| crystal | symmetry | system | expt. | method | remark | result |
|---|---|---|---|---|---|---|
| CrFe3Si4 | R3, rhombohedral | - | - | PET-OMat-S (machine-learned potential) | - | elastic tensor component C44 116.0 GPa |
| Y2Sc5N7 | R-3m | +3% biaxial strain in the (0001) plane, other dimensions held | - | LDA | - | density of states within about 0.4 eV of the Fermi energy 0.045 states/eV per atom; strain energy 31.56 meV per atom; direction-averaged in-plane stress σip (positive for tension) 13.72 GPa |
| FeCoSn2 | P6/mmm, hexagonal | ε_biax = +3.6% in the (0001) plane | - | GGA-PBE | - | V/N 18.5 Å^3/atom |
| ilmenite-type MnNiO3 | - | uniaxially strained by +3% along [1-100] | unstrained MnNiO3 (R-3): ordered moment = 2.2 μB (for Mn, neutron diffraction) | GGA-PBE | not the ground state | maximum local spin moment 2.920 Bohr magnetons; strain energy 6.021 meV per atom; applied uniaxial stress (σ > 0 for tension) 6.833 GPa |
| GaB2As3 | P3m1, trigonal | - | - | r²SCAN | - | V/N 16.6 Å^3/atom |
| TiCrB3 | Cmcm, orthorhombic | - | - | GGA-PBEsol | - | formation energy -0.62 eV atom⁻¹ |
| Ba2SnTiO6 | Fm-3m | -2% biaxial strain in the (001) plane | - | GGA-PBE | - | static relative permittivity 37.1 |
| TiMoS2Se2 | P3m1 | -1.5% uniaxial strain along [1-100] | - | PBE+D3(BJ) | - | strain energy 2.042 meV per atom; applied uniaxial stress (σ > 0 for tension) -2.209 GPa |